Crystal	Space group	System	Functional	Remark	Result
Cu4TeSeS2	P1, no. 1	-	DFT-PBEsol	-	density of states within about 0.4 eV of the Fermi level 0.248 states/eV per atom; energy of mixing from Cu2TeS and Cu2SeS in the Cmc21 structure 0.048 meV/atom
NbIr	P4/mmm	Ta substituting for Ir, 1 in 16	HSE03	-	density of states within about 0.4 eV of the Fermi level 0.575 states/eV per atom
Y2Pt5Cu5	Pmmm	neutral Cu-on-Y antisite (18-fold site), 24-atom cell	r2SCAN+SOC	-	density of states within about 0.4 eV of the Fermi level 0.454 states/eV per atom
CrCo8	I4/mmm, no. 139	Rh at the Co position (next to 11 Co and 1 Cr), substituted fraction x = 1/24	mBEEF	-	density of states within about 0.4 eV of the Fermi level 0.774 states/eV per atom; spin polarisation near the Fermi level -20.97 %; net spin moment of the cell 46.38 μB; largest spin moment on one atom 2.264 μB
BeCu2GeSe4	I-42m, no. 121	P at the Se position, substituted fraction x = 1/16	DFT (r2SCAN)	-	density of states within about 0.4 eV of the Fermi level 0.247 states/eV per atom
HgFeC4N4S4	I-4, no. 82	neutral interstitial H, supercell size: 28 atoms	DFT-PBEsol	-	density of states within about 0.4 eV of the Fermi level 0.208 states/eV per atom; spin polarisation near the Fermi level -66.11 %; net spin moment of the cell 8.998 μB; largest spin moment on one atom 3.289 μB
Mg2YPd5	I4/mmm, no. 139	Cd at the Mg position, substituted fraction x = 1/8	optB88-vdW	-	density of states within about 0.4 eV of the Fermi level 0.341 states/eV per atom
Hf4CuZn3	P4/mmm, no. 123	-	vdW-DF2	-	density of states within about 0.4 eV of the Fermi level 0.739 states/eV per atom
MnMoPtNi	Pmmm, no. 47	-	vdW-DF2	doubtful	density of states within about 0.4 eV of the Fermi level 0.922 states/eV per atom; spin polarisation near the Fermi level -12.66 %; largest spin moment on one atom 1.767 μB
4Hb-TaS2	P63/mmc	-	optB88-vdW	-	density of states within about 0.4 eV of the Fermi level 0.532 states/eV per atom
TaMo2N3	P-31m, no. 162	neutral Mo-site vacancy (site 1 of 3), supercell size: 36 atoms	DFT (r2SCAN)	doubtful: the average over energy may be far from the value at the Fermi level itself, and can even change the other way	density of states within about 0.4 eV of the Fermi level 0.344 states/eV per atom
CaYCu2Ge2	P-3m1, no. 164	neutral antisite Y on the Cu sublattice, supercell size: 24 atoms	DFT-PBEsol	-	density of states within about 0.4 eV of the Fermi level 0.362 states/eV per atom